We ran PET-OMat-S (machine-learned potential) on PdPtSi in #189 and found that its formation energy is -0.72 eV atom⁻¹.
We ran DFT (PBEsol) on BeCd2MgSe4 in #25 and found that its formation energy is -0.74 eV atom⁻¹.
We ran DFT-LDA on HfPtS2Se2 in #10 and found that its formation energy is -0.96 eV atom⁻¹.
We ran DFT (PBEsol) on ZrW4C5 in #187 and found that its formation energy is -0.18 eV atom⁻¹.